Computed values

1. Fr₂NaYbAt₆ (space group Fm3̄m, no. 225): r2SCAN+rVV10 5d-projected electron count per Yb site in the occupied bands 1.9, mean energy of the filled ytterbium 5d states measured from the Fermi level -3.51 eV, 4f-projected electron count per Yb site in the occupied bands 13.3, mean energy of the filled ytterbium 4f states measured from the Fermi level -1.05 eV, 6p-projected electron count per At site in the occupied bands 5.5, mean energy of the filled astatine 6p states measured from the Fermi level -1.24 eV
2. CoNiPt (space group I4mm): DFT-r2SCAN 3d-projected electron count per Co site in the occupied bands 7.7, mean energy of the filled cobalt 3d states measured from the Fermi level -2.82 eV, 3d-projected electron count per Ni site in the occupied bands 8.8, mean energy of the filled nickel 3d states measured from the Fermi level -2.17 eV, 5d-projected electron count per Pt site in the occupied bands 9.0, mean energy of the filled platinum 5d states measured from the Fermi level -3.87 eV
3. C₁₄H₁₆CdN₁₀O₈ (space group P1̄, no. 2): r2SCAN+rVV10 2p-projected electron count per N site in the occupied bands 3.4, centre of gravity of the occupied N 2p states with respect to the top of the valence band -3.88 eV, 1s-projected electron count per H site in the occupied bands 0.5, centre of gravity of the occupied H 1s states with respect to the top of the valence band -6.26 eV
4. Zr₂CuSi₄ (space group Cmcm, no. 63): DFT-r2SCAN 4d-projected electron count per Zr site in the occupied bands 3.4, mean energy of the filled zirconium 4d states measured from the Fermi level -2.55 eV, 3d-projected electron count per Cu site in the occupied bands 9.7, mean energy of the filled copper 3d states measured from the Fermi level -3.65 eV, 3p-projected electron count per Si site in the occupied bands 2.8, mean energy of the filled silicon 3p states measured from the Fermi level -3.45 eV
5. MnCo₂NiGa₄ (space group R3̄m, no. 166): DFT-r2SCAN 4s-projected electron count per Ga site in the occupied bands 1.1, mean energy of the filled gallium 4s states measured from the Fermi level -7.87 eV, 4p-projected electron count per Ga site in the occupied bands 2.4, mean energy of the filled gallium 4p states measured from the Fermi level -4.66 eV
6. CaFeSi₂ (space group P2₁/m, no. 11): DFT-r2SCAN 3d-projected electron count per Fe site in the occupied bands 7.0, mean energy of the filled iron 3d states measured from the Fermi level -2.30 eV, 3p-projected electron count per Si site in the occupied bands 3.3, mean energy of the filled silicon 3p states measured from the Fermi level -3.41 eV
7. Ti₂Co₃In (space group P3̄m1, no. 164): DFT-r2SCAN 5p-projected electron count per In site in the occupied bands 2.8, mean energy of the filled indium 5p states measured from the Fermi level -3.21 eV
8. UNpSbN₂ (space group I4mm, no. 107): DFT-r2SCAN 2p-projected electron count per N site in the occupied bands 3.6, mean energy of the filled nitrogen 2p states measured from the Fermi level -3.88 eV
9. CaCu₃Ga₂Nb₂O₁₂ (space group Pn3̄, no. 201): r2SCAN+U 4d-projected electron count per Nb site in the occupied bands 2.5, centre of gravity of the occupied Nb 4d states with respect to the top of the valence band -4.07 eV, 2p-projected electron count per O site in the occupied bands 5.0, centre of gravity of the occupied O 2p states with respect to the top of the valence band -2.71 eV
10. Pd₈SiTe₂ (space group C2/m, no. 12): DFT-r2SCAN 4d-projected electron count per Pd site in the occupied bands 9.3, mean energy of the filled palladium 4d states measured from the Fermi level -3.03 eV, 3p-projected electron count per Si site in the occupied bands 2.7, mean energy of the filled silicon 3p states measured from the Fermi level -4.41 eV, 5s-projected electron count per Te site in the occupied bands 1.7, mean energy of the filled tellurium 5s states measured from the Fermi level -12.81 eV
11. Sn3BrF5 (space group P21/c): DFT-r2SCAN 5s-projected electron count per Sn site in the occupied bands 1.8, centre of gravity of the occupied Sn 5s states with respect to the top of the valence band -3.73 eV, 5p-projected electron count per Sn site in the occupied bands 0.9, centre of gravity of the occupied Sn 5p states with respect to the top of the valence band -3.69 eV, 4p-projected electron count per Br site in the occupied bands 5.5, centre of gravity of the occupied Br 4p states with respect to the top of the valence band -1.38 eV
12. Cs₂TaBr₄F₂ (space group C2/m, no. 12): r2SCAN+rVV10 2p-projected electron count per F site in the occupied bands 5.5, centre of gravity of the occupied F 2p states with respect to the top of the valence band -6.56 eV
13. Ca4MgNb3N8 (space group R-3m): DFT-r2SCAN 4d-projected electron count per Nb site in the occupied bands 3.0, mean energy of the filled niobium 4d states measured from the Fermi level -4.52 eV, 2p-projected electron count per N site in the occupied bands 4.4, mean energy of the filled nitrogen 2p states measured from the Fermi level -3.63 eV
14. C₆H₅BrN₂O₂ (space group Pna2₁, no. 33): r2SCAN+rVV10 2p-projected electron count per N site in the occupied bands 2.9, centre of gravity of the occupied N 2p states with respect to the top of the valence band -6.64 eV, 4p-projected electron count per Br site in the occupied bands 5.0, centre of gravity of the occupied Br 4p states with respect to the top of the valence band -2.71 eV
15. C10H22Cl6Ga2Se2 (space group P-1): r2SCAN+rVV10 4p-projected electron count per Se site in the occupied bands 3.8, 3p-projected electron count per Cl site in the occupied bands 5.4, centre of gravity of the occupied Cl 3p states with respect to the top of the valence band -1.34 eV
16. MgSb₄Se₇ (space group P3̄m1, no. 164): r2SCAN+rVV10 5s-projected electron count per Sb site in the occupied bands 1.9, centre of gravity of the occupied Sb 5s states with respect to the top of the valence band -8.76 eV, 5p-projected electron count per Sb site in the occupied bands 2.5, 4p-projected electron count per Se site in the occupied bands 4.6, centre of gravity of the occupied Se 4p states with respect to the top of the valence band -3.15 eV